DFT results

Compound & Case & Functional & Remark & Result \\
\hline
amorphous InGaZnO4 (cooled at 3 K/ps) & Zn atom (neighbours O at 1.92, 1.97, 2.01 and 2.12 Å; nearest metal Ga at 2.80 Å; 1.83 Å from the defect) at an O vacancy (charge +1; the missing O was bonded to 1 In, 1 Ga and 1 Zn; nearest metals Ga at 1.6 Å, Zn at 1.8 Å, In at 2.0 Å, Zn at 3.4 Å and In at 3.4 Å) & r²SCAN & a learned potential made the glass; this form is never the stable one in HSE06 & spin-up minus spin-down s-electron count in the atomic PAW sphere 0.006 electrons; spin-up minus spin-down p occupancy of the atom's PAW sphere 0.005 electrons; atomic d spin population ρ$_d$ within the PAW radius 0.005 electrons \\
amorphous In-Ga-Zn-O (In:Ga:Zn = 2:2:1) & O atom (neighbours Ga at 1.88 Å (which has 4 O), Ga at 1.90 Å (5 O), Zn at 2.03 Å (5 O); H at 2.10 Å; 2.1 Å from the defect) at interstitial H (charge 0; as H on metal; nearest metals Zn at 1.7 Å, Ga at 1.9 Å, In at 2.9 Å, Ga at 3.1 Å and In at 3.1 Å) & r²SCAN & a learned potential made the glass; the structure isn't a minimum in HSE06; this form is never the stable one in HSE06 & spin-up minus spin-down s-electron count in the atomic PAW sphere 0.006 electrons; spin-up minus spin-down p occupancy of the atom's PAW sphere 0.138 electrons \\
amorphous In-Ga-Zn-O (In:Ga:Zn = 2:3:1) & In atom (neighbours O at 2.09, 2.13, 2.15, 2.24, 2.26 and 2.31 Å; nearest metal In at 3.25 Å; 3.88 Å from the defect) at an O vacancy (charge +1; the missing O was bonded to 1 In, 1 Ga and 1 Zn; nearest metals Ga at 1.7 Å, Zn at 2.0 Å, In at 2.1 Å, In at 3.2 Å and Zn at 3.5 Å) & HSE06 on r²SCAN geometries & a learned potential made the glass; this form is never the stable one in HSE06 & spin-up minus spin-down s-electron count in the atomic PAW sphere 0.002 electrons; spin-up minus spin-down p occupancy of the atom's PAW sphere 0.001 electrons; atomic d spin population ρ$_d$ within the PAW radius 0.001 electrons \\
amorphous In-Ga-Zn-O (In:Ga:Zn = 1:1:4) & O atom (neighbours Zn at 1.97 Å (which has 5 O), Zn at 1.97 Å (4 O), Zn at 2.00 Å (4 O); H at 2.26 Å; 2.26 Å from the defect) with the most spin in its sphere at interstitial H (charge 0; as H on metal; nearest metals Zn at 1.8 Å, Zn at 1.9 Å, Zn at 2.9 Å, Zn at 2.9 Å and Ga at 3.2 Å) & r²SCAN & a learned potential made the glass; this form is never the stable one in HSE06 & spin-up minus spin-down s-electron count in the atomic PAW sphere 0.008 electrons; spin-up minus spin-down p occupancy of the atom's PAW sphere 0.240 electrons \\
amorphous Ga-Zn mixed oxide with a molar Ga-to-Zn ratio of 1:2 & Zn atom (neighbours O at 1.88, 1.94, 1.97 and 2.01 Å; nearest metal Ga at 2.98 Å; 5.96 Å from the defect) at an O vacancy holding one H (charge 0; as H on metal; the missing O was bonded to 4 Zn; nearest metals Zn at 1.7 Å, Zn at 2.0 Å, Zn at 2.3 Å, Zn at 2.7 Å and Zn at 3.2 Å) & HSE06 on r²SCAN geometries & a learned potential made the glass; it may ionize in a larger cell; this form is never the stable one in HSE06 & spin-up minus spin-down s-electron count in the atomic PAW sphere 0.003 electrons; spin-up minus spin-down p occupancy of the atom's PAW sphere 0.004 electrons; atomic d spin population ρ$_d$ within the PAW radius 0.001 electrons \\
amorphous In-Ga mixed oxide with a molar In-to-Ga ratio of 1:2 & In atom (neighbours O at 2.08, 2.09, 2.14, 2.17, 2.21 and 2.34 Å; nearest metal Ga at 2.85 Å; 5.03 Å from the defect) at an O vacancy (charge +1; the missing O was bonded to 1 In and 3 Ga; nearest metals Ga at 1.8 Å, Ga at 1.8 Å, Ga at 2.3 Å, In at 2.8 Å and Ga at 3.1 Å) & LAK on r²SCAN geometries & a learned potential made the glass; this form is never the stable one in HSE06 & spin-up minus spin-down s-electron count in the atomic PAW sphere 0.004 electrons; spin-up minus spin-down p occupancy of the atom's PAW sphere 0.001 electrons; atomic d spin population ρ$_d$ within the PAW radius 0.001 electrons \\
amorphous Ga2O3 & Ga atom (neighbours O at 1.82, 1.83, 1.87 and 1.88 Å; nearest metal Ga at 2.99 Å; 4.13 Å from the defect) at an O vacancy holding one H (charge 0; as H on metal; the missing O was bonded to 3 Ga; nearest metals Ga at 1.2 Å, Ga at 1.8 Å, Ga at 2.5 Å, Ga at 3.1 Å and Ga at 3.2 Å) & r²SCAN & a learned potential made the glass; this form is never the stable one in HSE06 & spin-up minus spin-down s-electron count in the atomic PAW sphere 0.002 electrons; spin-up minus spin-down p occupancy of the atom's PAW sphere 0.002 electrons; atomic d spin population ρ$_d$ within the PAW radius 0.001 electrons \\
amorphous In-Zn oxide (In:Zn = 1:2) & In atom (neighbours O at 2.13, 2.14, 2.16, 2.24, 2.28 and 2.29 Å; nearest metal Zn at 3.02 Å; 4.77 Å from the defect) at interstitial H (charge 0; as H on metal; nearest metals Zn at 1.7 Å, Zn at 1.8 Å, Zn at 2.5 Å, Zn at 3.1 Å and In at 3.3 Å) & r²SCAN & a learned potential made the glass; the structure isn't a minimum in HSE06; this form is never the stable one in HSE06 & spin-up minus spin-down s-electron count in the atomic PAW sphere -0.002 electrons; spin-up minus spin-down p occupancy of the atom's PAW sphere -0.001 electrons; atomic d spin population ρ$_d$ within the PAW radius 0.002 electrons \\